Calculated properties

ordered ZnS0.75Te0.25(11-20) slab in R3m, rhombohedral, 7.8 Å thick by HSE06 -> average nearest-neighbor distance 2.331 angstrom, distance between the top and bottom atomic planes of the slab 7.136 angstrom, shortest interatomic distance 2.270 angstrom
In3B2PAs4 in Imm2 by GGA-PBEsol -> N(E) within ~0.2 eV of E_F 0.083 states/eV per atom
HfCu2Al in P63/mmc, hexagonal by PET-OMat-S (machine-learned potential) (remark: without LO-TO splitting) -> highest Γ-point phonon frequency 320 cm^-1
MgVSiO5 in Cc, monoclinic by HSE06 (remark: doubtful) -> calculated widest gap in the density of states around E_F 2.950 eV
HgGa4As4Se in R3m, rhombohedral, bromine substitutional on selenium (BrSe), 1 out of 4 by HSE06 -> calculated widest gap in the density of states around E_F 0.854 eV, calculated energy gap between occupied and unoccupied states 0.000 eV
NaLuO2 in I41/amd, tetragonal by HSE06 -> atomic volume 13.0 A^3/atom
YMn2GeSi, (100) film, about 8 Å thick by GGA-PBEsol -> calculated energy gap 0.00 eV
BeSnPAs in Cc, monoclinic by HSE06 -> calculated widest gap in the density of states around E_F 1.395 eV, calculated energy gap between occupied and unoccupied states 1.395 eV